Calculated properties

At the ωB97M-V/SMD//B3LYP-D4 level, the second activated complex formed as H$_{3}$PO$_{4}$ splits the silicon–nitrogen bond of SiF$_{3}$-NHBH$_{2}$ (a cluster mimicking SiBN) in aqueous solution (3 further explicit waters, etchant at 1 mol/L, associative path; at this point: H transfer) shows a WBI of the Si–N bond to the leaving group of 0.51, a q$_{IAO}$(central Si) of 2.01 e and a q$_{IAO}$(leaving N) of -0.93 e.
At the RPBE level, a single Bi adatom at a densely packed step edge of Ni(100) shows a total-energy difference, adatom at the base of the step minus adatom on the terrace of -0.198 eV.
According to HSE06, a Si dangling bond (backed by two Si and one Ge) with added SH near the interface of SiO2 on Si0.5Ge0.5(001) strained to Si (0.8 Å into the Si0.5Ge0.5 from interface 2) (remark: one site in one model; the site was built around H, so may be tight; a lower structure may be missing; its depth differs with its charge; not checked against measurements) has a binding energy (positive if bound) relative to a free SH radical, charge 0 before and after of 2.34 eV, a binding energy (positive if bound) relative to a free SH radical, Fermi level at the VBM of Si$_{0.5}$Ge$_{0.5}$ of 2.34 eV, an energy to remove the bound SH as a free radical, with E$_{F}$ at mid-gap of Si$_{0.5}$Ge$_{0.5}$ of 2.34 eV and an E$_{bind}$ (> 0 for bound) with respect to free SH•, E$_{F}$ at CBM(Si$_{0.5}$Ge$_{0.5}$) of 2.02 eV.
According to HSE06, Cl on C's site next to P on Si's site in 4H-SiC in P63mc (4H polytype, charge +1, spin 1/2, on the hexagonal site of C and the hexagonal site of Si, about Cs symmetry, nucleus: Si with 4 C at 1.88 to 1.90 Å, 2.65 Å from the atom with the most spin, mean of 2 alike) (remark: the isotropic part lacks core polarization) has a weakest principal silicon-29 hyperfine coupling of -24.1 MHz, a ²⁹Si A-tensor principal component of second-largest magnitude of -24.3 MHz and a ²⁹Si HF tensor principal value A$_{ii}$ (largest in magnitude) of -27.8 MHz.
At the r2SCAN level, Rh at the coincidence-site interface joining Mo(001) to TiN(001) (most stable site, one solute atom per 0.79 nm², matched at 8:9 surface cells, rotated by 45°, TiN strained by -0.7% and -0.7%) (remark: an idealized interface, with no sites tried inside the TiN) shows a distance between the rhodium solute and its closest titanium neighbor of 2.40 Å, a distance between the rhodium solute and its closest molybdenum neighbor of 2.66 Å, a q$_{Bader}$ of the Rh solute of -1.18 e and a Rh solute Voronoi volume of 15.2 Å^3.
According to rev-vdW-DF2, CH$_{3}$CH$_{2}$OH on Ir(111) with 1.9 hfac nm⁻² preadsorbed (1.61 nm² cell, hfac: hexafluoroacetylacetonate) has a shortest interfacial O–Ir bond, adsorbate O to surface Ir of 2.17 Å, a longest C-H bond length in the adsorbate of 1.11 Å, a C–C bond length in the adsorbate of 1.51 Å, a d_C–O of the adsorbed species of 1.47 Å and a d_O–H of the adsorbed species of 1.00 Å.
According to r2SCAN, a freestanding 1.1 nm thick membrane with (100) surface orientation, made of CuAl$_{2}$ in I4/mcm (11 atomic layers, both faces Al-terminated and cut 1.09 Å above the next Al layer, with 3.5 O atoms/nm² adsorbed in an ordered layer on the top face, 300 K, current along [001], by projection on atomic spheres) (remark: partly reconstructed from the ideal cut) has a fraction of the ballistic conductance carried by layer 6 from the top (Cu) of 15.4 %, a fraction of the ballistic conductance carried by layer 7 from the top (Al) of 7.3 %, a fraction of the ballistic conductance carried by layer 8 from the top (Al) of 5.8 %, a fraction of the ballistic conductance carried by layer 9 from the top (Cu) of 17.6 %, a fraction of the ballistic conductance carried by layer 10 from the top (Al) of 7.1 % and a fraction of the ballistic conductance carried by layer 11 from the top (Al) of 6.3 %.
According to HSE06, a Ga dangling bond (two Sb and one O neighbours) near the interface of Al$_{2}$O$_{3}$ on Ga-terminated GaSb(001) (0.2 Å into the GaSb from interface 1, the upper cation-terminated (001) face of GaSb against Al2O3, total charge 0, reaction: Ga• + HF → Ga-F + H) (remark: one path at one site in one model; the released atom ends up bonded, not free; an end point may not be fully relaxed; the products have a lower arrangement; not checked against measurements) has an E$_{FS}$ relative to neutral DB + HF(g) of -0.16 eV.
According to PBEsol, the band of the bend of CH bonded to two C and Ru (the lower in wavenumber of 2 such; one mode per cell) at the reacting site after the step O-H* + Ru(EtCp)(dmpd) → O-Ru(dmpd)* + EtCpH (dmpd = 2,4-dimethylpentadienyl) on α-cristobalite SiO$_{2}$(101) with a single-silanol density of 4.9 nm⁻² (1.6 nm² cell) (remark: not checked against measurements; the product may have lower forms; rough, from few k-points) has an absolute IR intensity A per cell (E ∥ surface, both directions summed) of 26 km/mol.
At the r2SCAN+rVV10 level, the reaction La-O + HBr → La-Br + H-O of one molecule with one La-O bond in amorphous La2Si2O7 (at one 2.4 Å bond picked for a low transition state, with the attacked La bonded to 9 O, and the leaving O to 1 Si and 2 La at angles of 103° and 134° to the bond, before the molecule comes) (remark: a learned potential made the glass) shows a Bader charge on La at the site of attack of 2.23 e and a net atomic charge of the leaving O from Bader analysis of -1.54 e.
At the HSE06 level, a Hg substitutional on In in c-In$_{2}$O$_{3}$ (charge 0, spin 1/2, on the In site with 6 O at a mean 2.19 Å, about C2 symmetry, nucleus: In with 6 O at 2.14 to 2.23 Å, 4.35 Å from the atom with the most spin, mean of 2 alike) (remark: the isotropic part lacks core polarization) shows an isotropic hyperfine coupling constant a$_{iso}$ for ¹¹⁵In of -29.9 MHz and an axial hyperfine parameter b for indium-115 (with A∥ = a + 2b) of -0.48 MHz.
According to PBE0-D3(BJ)//ωB97X-D3(BJ), the gas-phase ion-pair formation e⁻ + Ta(CH2SiMe3)Cl4 → TaCl4⁻ + CH2SiMe3⁺ (rearranged) + e⁻ (remark: not checked against measurements; a ground state's spin is unsure) has an E$_{th}$ (thermochemical, 0 K) of 7.18 eV.
According to HSE06, Ge on Zr's site next to Sr on Zr's site in monoclinic ZrO2 in P21/c (charge -1, spin 1/2, about C1 symmetry, nucleus: O with 3 Zr at 2.06 to 2.14 Å, 2.71 Å from the atom with the most spin) (remark: this charge is never the stable one) has an isotropic ¹⁷O hyperfine constant A$_{iso}$ of -4.34 MHz, a ¹⁷O anisotropic hfi parameter (A∥ − a)/2 of -3.12 MHz, a C$_{Q}$(¹⁷O) of -0.60 MHz, an EFG asymmetry parameter η of 0.25, a N↑ − N↓ in the atom's Voronoi cell of 0.017 electrons and an atomic s spin population ρ$_{s}$ (PAW sphere) of 0.001 electrons.
According to optB88-vdW//rev-vdW-DF2, the elementary step H$_{2}$* → 2 H* on the Al/Co-terminated (110) surface of CoAl bearing 7.7 preadsorbed Cl per nm² (0.91 nm² cell) (remark: the same calculation in rev-vdW-DF2 missed its lab check on clean surfaces' barriers; it may split as it lands; the program warned about an electronic state) has an energy barrier for the surface reaction from the adsorbed initial state of 1.31 eV.
According to B3LYP-D4/C-PCM with no outer waters, [ScCl(H$_{2}$O)$_{5}$]2+ in water (octahedral, singlet) has a Sc–Cl bond length of 2.382 Å, a min. Sc–water bond length of 2.133 Å and a longest Sc–O(H2O) bond of 2.166 Å.
At the HSE06 on r2SCAN geometries level, a Ga atom (bonded to 4 O; 3.11 Å from the defect) at interstitial H (charge +1; as a hydroxyl; nearest metals Ga at 2.4 Å, Zn at 2.6 Å, Ga at 2.7 Å, Zn at 2.9 Å and Ga at 3.1 Å) in amorphous Ga-Zn mixed oxide with a molar Ga-to-Zn ratio of 1:1 (remark: such values missed their lab check; a learned potential made the glass) shows a C_Q(⁷¹Ga) of 9.3 MHz.
According to transition-state theory on rev-vdW-DF2//r2SCAN+rVV10, the etch step (*Si)2(*SiF)SnF + HF(g) → (*Si)2SnF2 + *SiHF (HF breaking the Sn-Si dimer bond; Sn in place of the reacting Si atom) on (2×1) Si(100) with one fluorine atom chemisorbed on each atom of the surface dimers (1.18 nm² cell) (remark: r2SCAN+rVV10 missed its lab check on barriers) has a common logarithm of the rate coefficient in s⁻¹ for crossing the barrier from the adsorbed state at 25 °C of -8.3, a common logarithm of the rate coefficient in s⁻¹ for crossing the barrier from the adsorbed state at 250 °C of 0.9 and a common logarithm of the rate coefficient in s⁻¹ for crossing the barrier from the adsorbed state at 600 °C of 5.8.
According to PBE0-D3(BJ)/SMD//B3LYP-D4, the aqueous oxidation of the Si-C bond of Si(OH)2F-CH2SiH3 (a cluster model of SiC or SiCO) by peracetic acid (3 further explicit waters, etchant at 1 mol/L, multistep oxidation) (remark: this method missed its lab check) has an overall free-energy barrier ΔG‡ (25 °C, largest climb from the reactants or any earlier minimum) of 130.0 kJ mol⁻¹ and a log10 k (Eyring, per bond, k in s⁻¹, 25 °C, 1 M etchant) of -10.0.
According to a collision-limit estimate on r2SCAN-D4//PBE0-D3(BJ), the gas-phase reaction InMe2(OtBu) → InMe(OtBu) + Me (remark: not checked against measurements) has a log10 of an upper bound on the high-pressure rate constant in s⁻¹ at 300 °C of -2.3 and a log10 of an upper bound on the high-pressure rate constant in s⁻¹ at 400 °C of 0.7.
At the CCSD(T)//ωB97X-D3(BJ) level, gas-phase loss of pyridine from SiCl$_{2}$(py) (py: pyridine) (remark: not checked against measurements) shows a bond dissociation energy D_0 of 1.04 eV.
At the HSE06 level, a Ge substitutional on Al in ordered In$_{0.25}$Al$_{0.75}$As in P$\bar{4}$3m (an ordered alloy, with the pure elements as reservoirs) (remark: not checked against measurements) shows a defect formation energy at mid-gap of 1.57 eV, a thermodynamically stable charge state at E$_{F}$ = E$_{VBM}$ + E$_{g}$/2 of 1 e, a formation energy at the VBM for charge state +1 of 0.50 eV, a formation energy at the VBM for charge state 0 of 2.19 eV and a formation energy at the VBM for charge state -1 of 4.19 eV.
At the harmonic transition-state theory on r2SCAN+rVV10//rev-vdW-DF2 level, CH$_{3}$C(CH$_{2}$)OH(ads) → CH$_{3}$C(CH$_{2}$)O(ads) + H(ads) on the Pt(111) surface (remark: the same calculation in rev-vdW-DF2 missed its lab check on barriers) shows a log10 of the rate constant of the forward reaction in s⁻¹ at 200 °C of 7.4, a log10 of the rate constant of the forward reaction in s⁻¹ at 300 °C of 8.3, a log10 of the rate constant of the forward reaction in s⁻¹ at 400 °C of 8.9, a log10 of the site-normalized backward rate constant in s⁻¹ at unit coverages, 300 °C of 6.5 and a base-10 logarithm of the reactive sticking coefficient at 300 °C of 0.0.
According to optB86b-vdW on r2SCAN geometries, Cd migration by the vacancy mechanism in TiTaN2 in I41/amd (an ordered alloy, on N's site, paired with a vacancy of N) (remark: not checked against measurements; activation energies built on it missed their lab check) has a migration barrier E$_{m}$ (∥ [010]) of 2.64 eV, an upper limit on the migration energy for diffusion in all three dimensions of 2.71 eV and a peak energy of the highest impurity–vacancy exchange step, measured from the most strongly bound impurity–vacancy pair of 1.73 eV.
According to rev-vdW-DF2, SiBr$_{2}$Cl* → SiBr$_{2}$* + Cl* on the Mo/Si-terminated (110) surface of tetragonal MoSi$_{2}$ (remark: the saddle has no imaginary mode on a rigid slab) has a transition-state Cl–Si bond length for the bond being broken of 3.32 Å, a net adsorbate charge at the transition state from Bader analysis of -0.76 e and a zero-point energy correction to the forward activation energy of -0.01 eV.